[r2SCAN meta-GGA] orthorhombic SnB4O7 (tin tetraborate) in Pmn21, No. 31 (remark: signs depend on the cell's orientation): r33 = 6.34 pm/V, r42 = 6.11 pm/V, r13 = 4.30 pm/V, r51 = 2.34 pm/V, r23 = 0.79 pm/V
[r2SCAN meta-GGA] monoclinic CaZrGe2O7 in C2, No. 5 (remark: signs depend on the cell's orientation): r43 = -4.60 pm/V, r41 = 3.71 pm/V, r32 = -1.80 pm/V, r61 = 1.14 pm/V, r52 = 1.09 pm/V, r63 = 0.64 pm/V
[r2SCAN meta-GGA] rhombohedral Zn3In2O6 in R3m, No. 160 (remark: signs depend on the cell's orientation): r33 = 7.04 pm/V, r13 = 2.66 pm/V, r51 = -0.65 pm/V, r22 = 0.08 pm/V
[r2SCAN meta-GGA] monoclinic BaMg2Ga2N4 in Cm, No. 8 (remark: signs depend on the cell's orientation): r31 = -2.15 pm/V, r62 = 1.95 pm/V, r33 = 1.85 pm/V, r53 = -1.82 pm/V, r11 = -1.65 pm/V, r21 = 1.21 pm/V